Calculated properties

Q: What does ωB97M-V without VV10//ωB97X-D3(BJ) give for gaseous TiI (name: titanium monoiodide) (remark: not checked against measurements)?
A: The mean static electronic polarizability is 18.4 Å³.

Task: estimate the r2SCAN result for S-phase Al2CuMg (remark: not checked against measurements).
Answer: share of the Fermi surface area (open sheets) 80 % and share of the Fermi surface area (closed hole pockets) 20 %

Q: What does r2SCAN give for an In atom (bonded to 6 O; 3.17 Å from the defect) at interstitial H (charge -1; as a hydroxyl; nearest metals Ga at 2.4 Å, In at 2.6 Å, In at 2.7 Å, In at 2.8 Å and In at 3.2 Å) in a-In–Ga–Zn–O with cation ratio In:Ga:Zn = 4:1:1 (remark: such values missed their lab check, which had only other elements; a learned potential made the glass; metals trap two of the electrons, and in HSE06 such forms are almost never as stable as charge +1; includes a lasting rearrangement of the glass)?
A: The quadrupole coupling C_Q of ¹¹⁵In is -280 MHz and the field-gradient asymmetry η is 0.31.

Q: What does ωB97M-V//ωB97X-D3(BJ) give for gaseous NiCp (name: (cyclopentadienyl)nickel)?
A: The change in the cation's energy on relaxing from the neutral's geometry is -0.03 eV.

Task: estimate the rev-vdW-DF2//r²SCAN+rVV10 result for the reaction O-H* + SiH3(NSi2H6) → O-SiH2(NSi2H6)* + H2 (first ligand exchange) on α-cristobalite SiO2(101) with 4.9 single silanols per nm² (1.63 nm² cell) (remark: r2SCAN+rVV10 missed its lab check on barriers).
Answer: activation barrier (from the adsorbed state) 1.48 eV, transition-state energy (relative to the separated reactants) 0.95 eV and reverse barrier (from the adsorbed products) 2.17 eV

Task: estimate the RPBE//r²SCAN+rVV10 result for the etch reaction CaO(s) + 2 Hacac(g) → Ca(acac)2(g) + H2O(g) of CaO (bulk) (Fm-3m) (remark: only r2SCAN+rVV10 has a lab check's verdict).
Answer: overall reaction energy per atom removed -0.44 eV

Task: estimate the ωB97M-V//ωB97X-D3(BJ) result for the gas-phase dissociation VMe3 → VMe2 + CH3 (remark: not checked against measurements).
Answer: bond dissociation energy at 0 K 2.29 eV

Task: estimate the r²SCAN+rVV10 result for a single platinum atom supported on bare α-Al2O3(0001) (remark: this method missed its lab check on barriers; the program warned about an electronic state).
Answer: hopping diffusion barrier in the easiest direction 0.543 eV

Q: What does r2SCAN give for P21/c Hf0.5Zr0.5O2 with 18.8% of the cations replaced by Sm, charge-balanced by O vacancies at 4.69% site concentration (zero pressure, one Hf13Zr13Sm6O61 SQS)?
A: The mean static permittivity (at fixed strain) is 18.8, the lowest principal static permittivity (at fixed strain) is 16.5, the middle principal static permittivity (at fixed strain) is 19.5 and the highest principal static permittivity (at fixed strain) is 20.4.

Q: What does rev-vdW-DF2 give for CH3CNCH2 on the mixed nickel/silicon-terminated NiSi (111) surface?
A: The net Bader charge on the adsorbate is -1.89 e, the work function change on adsorption (one adsorbate per 1.16 nm²) is -0.43 eV and the highest harmonic wavenumber of the adsorbate is 3018 cm-1.

Q: What does ωB97M(2)//PBE0-D3(BJ) give for the gas-phase reaction Si(SiMe3)4 → Si(SiMe3)3 + SiMe3?
A: The bond dissociation enthalpy at 298 K is 329.2 kJ/mol.

Q: What does r2SCAN give for Li2AuTl (F-43m) (r2SCAN structure) (remark: the lattice has imaginary phonons at 295 K in one or more functionals)?
A: The ballistic conductance per area (across the (001) plane) is 0.708 ×10¹⁵ S/m², the ballistic conductance per area (across the (110) plane) is 0.696 ×10¹⁵ S/m² and the ballistic conductance per area (across the (111) plane) is 0.711 ×10¹⁵ S/m².

Task: estimate the r²SCAN+rVV10 result for wurtzite GaN co-doped with Be (8.33% of cation sites) and Sn (8.33% of cation sites) (zero pressure, one Ga40Be4Sn4N48 SQS).
Answer: volume per cation site 22.58 Å³, c/a ratio 1.626 and mean internal parameter u 0.3772

Task: estimate the optB86b-vdW result for a bilayer of MoSSe (Se-Mo-S from the bottom) on MoSSe (S-Mo-Se from the bottom) in AbA CbC stacking (site order: bottom to top, uppercase = anion) (remark: not checked against measurements).
Answer: calculated band gap 1.37 eV

Q: What does B3LYP-D4/C-PCM with no outer waters give for [MoO2(C6H5O)(OH)(H2O)2] (solvent: water) (distorted octahedral, singlet, ligand bound by 1 phenolic O; ligand, in any protonation state: phenolate)?
A: The O-H bond length of the most positive H is 0.971 Å, the zero-point energy is 428.2 kJ/mol and the coordination number of Mo is 6.

Q: What does r²SCAN with HSE06 band edges give for a lead-for-aluminum substitution in w-aluminum nitride (remark: spin-orbit coupling matters here, and is left out; the host's gap may be too narrow; this method missed its lab check)?
A: The transition level above valence band (+1/0) is 3.41 eV, the transition level below conduction band (+1/0) is 2.18 eV, the transition level above valence band (0/-1) is 3.71 eV and the transition level below conduction band (0/-1) is 1.88 eV.

Q: What does HSE06 at r²SCAN's lattice give for the hydrogen interstitial next to a niobium-for-hafnium substitution in baddeleyite-type hafnium oxide (defect charge 0, C1 point symmetry)?
A: The bond length H-Nb (at the defect) is 1.690 Å.

Task: estimate the ωB97X-D3(BJ) result for the gas-phase oxidative addition Ru(C6H6) + SiH2Cl2 → RuH(SiHCl2)(C6H6).
Answer: Si-H distance (broken bond, in the product) 2.23 Å, Si-H Mayer bond order (broken bond, in the product) 0.17, Ru-Si distance (new bond in the product) 2.22 Å, Ru-Si Mayer bond order (new bond in the product) 0.98, Ru-H distance (new bond in the product) 1.61 Å and Ru-H Mayer bond order (new bond in the product) 0.76

Q: What does r2SCAN give for an H atom (of a hydroxyl; nearest O at 1.013 and 1.51 Å; its O has Ga at 1.89 Å (which has 5 O), In at 2.09 Å (5 O)) at an O vacancy holding two H (charge +2; as one H on metal and a hydroxyl; the missing O was bonded to 2 In and 1 Zn; nearest metals In at 2.0 Å, In at 2.3 Å, Zn at 2.7 Å, Ga at 3.4 Å and Ga at 3.6 Å) in a-InGaZnO4 (remark: such values missed their lab check, which had only other elements; a learned potential made the glass; the structure isn't a minimum in HSE06)?
A: The quadrupole coupling C_Q of ²H is 0.160 MHz and the field-gradient asymmetry η is 0.07.

Q: What does binary-encounter-Bethe (BEB) theory on Hartree-Fock orbitals with an ωB97M-V threshold give for gaseous InO(OH) (name: hydroxooxoindium) (remark: not checked against measurements)?
A: The total electron-impact ionization cross section at 70 eV is 7.66 Å², the total electron-impact ionization cross section at 100 eV is 7.77 Å², the total electron-impact ionization cross section at 200 eV is 6.69 Å², the total electron-impact ionization cross section at 500 eV is 4.25 Å² and the total electron-impact ionization cross section at 1000 eV is 2.67 Å².

Task: estimate the r²SCAN + Boltzmann transport with a constant mean free path result for CaPdAl (Pbcm) (r2SCAN structure, axes c < a < b) (remark: not checked against measurements).
Answer: transverse orbital magnetoresistance Δρ/ρ (averaged over three axes, with field times mean free path at 100 T nm) 1.9 %, transverse orbital magnetoresistance Δρ/ρ (averaged over three axes, with field times mean free path at 1000 T nm) 53 %, longitudinal orbital magnetoresistance Δρ/ρ (averaged over three axes, with field times mean free path at 100 T nm) 0.63 % and longitudinal orbital magnetoresistance Δρ/ρ (averaged over three axes, with field times mean free path at 1000 T nm) 12 %

Task: estimate the PBE0-D3(BJ) result for the gas-phase reaction Al(SiMe3)Cl2 → AlCl2 + SiMe3.
Answer: Al-Si distance to the leaving ligand in the reactant 2.447 Å, total Wiberg-Mayer bond order to the leaving ligand 0.89, relaxed force constant of the bond that breaks 131 N/m, Bader charge on the leaving ligand in the reactant -0.46 e and electronic dissociation energy to unrelaxed fragments 296 kJ/mol

Task: estimate the scalar-relativistic r²SCAN result for a two-atom system of uncharged Ar and Ru in free space (lowest potential curve found, separated-atom asymptote set to zero) (remark: not checked against measurements).
Answer: interaction energy (0.25 Å apart) 8451.2 eV, interaction energy (0.3 Å apart) 5605.8 eV, interaction energy (0.35 Å apart) 3888.4 eV, interaction energy (0.4 Å apart) 2701.1 eV, interaction energy (0.45 Å apart) 1934.1 eV and interaction energy (0.5 Å apart) 1425.2 eV

Task: estimate the HSE06 result for an N vacancy in a TiN(001)/amorphous Al2O3/TiN(001) stack (outermost electrode layer at interface 1, site coordinated by 1 Al + 5 Ti, 8.6×10¹³ cm⁻²) (remark: one site in one model; not checked against measurements).
Answer: formation energy at the electrode's Fermi level (against N2 molecules) 3.45 eV

Task: estimate the CCSD(T)//ωB97X-D3(BJ) result for the reaction CH3CF2(g) → CF2(g) + CH3(g) (parent molecule: 1,1-difluoroethyl radical) (remark: not checked against measurements).
Answer: bond dissociation energy at 0 K 2.48 eV

Q: What does scalar-relativistic r²SCAN give for a two-atom system of uncharged Cr and Lu in free space (pair potential normalized to the Coulomb repulsion of the bare nuclei, lowest electronic state obtained) (remark: not checked against measurements)?
A: The screening function (0.3 Å apart) is 0.116, the screening function (0.35 Å apart) is 0.0896, the screening function (0.4 Å apart) is 0.0694, the screening function (0.45 Å apart) is 0.0541, the screening function (0.5 Å apart) is 0.0427 and the screening function (0.6 Å apart) is 0.0275.

Task: estimate the ωB97M-V//ωB97X-D3(BJ) result for gaseous WSCl2 (name: dichlorosulfidotungsten) (remark: a ground state's spin is unsure).
Answer: change in the cation's energy on relaxing from the neutral's geometry -0.27 eV and change in the anion's energy on relaxing from the neutral's geometry -0.04 eV

Q: What does CCSD(T)//ωB97X-D3(BJ) give for dissociative ionization of gaseous HfCl2(OH) to HfCl2⁺ + OH + 2e⁻ by electron impact (remark: not checked against measurements)?
A: The thermochemical threshold energy at 0 K is 13.27 eV.

Q: What does r²SCAN-D4/SMD//B3LYP-D4 give for the aqueous reaction HBr + GaCl2(NH2)(H2O) → NH3 + GaBrCl2(H2O) (undissociated molecules at 1 mol/L in pure water, no explicit solvent) (remark: checked against only a few measurements)?
A: The Gibbs energy of reaction at 25 °C is -11.5 kJ/mol.

Task: estimate the r²SCAN+rVV10 result for a 6-atom Au cluster on bare cubic TaN(100), distorted (unreacted with the surface) (remark: this method missed its lab check; the thin slab's layers came apart, and that gain counts as binding; the slab's magnetism may be an artefact; a soft, vacancy-free slab, unlike the real crystal).
Answer: energy of the heaped or upright form less the flat-lying form 0.50 eV

Q: What does LAK on r²SCAN geometries give for an In atom (bonded to 5 O; 3.14 Å from the defect) at an O vacancy holding two H (charge +2; as one H on metal and a hydroxyl; the missing O was bonded to 3 In; nearest metals In at 1.9 Å, In at 2.1 Å, In at 2.3 Å, In at 3.1 Å and Ga at 3.3 Å) in a-In–Ga–Zn–O with cation ratio In:Ga:Zn = 2:1:1 (remark: such values missed their lab check, which had only other elements; a learned potential made the glass)?
A: The quadrupole coupling C_Q of ¹¹⁵In is -124 MHz.

Task: estimate the r²SCAN+rVV10 result for one H2 molecule in Si4O5N2 (amorphous) (most stable location in one simulation box, center-to-nearest-atom distance in undisturbed glass: 2.89 Å, shortest contact: H···O 2.73 Å) (remark: not checked against measurements; a learned potential made the glass).
Answer: solution energy (from the free gas, negative if bound) -0.15 eV and zero-point correction to the solution energy 0.07 eV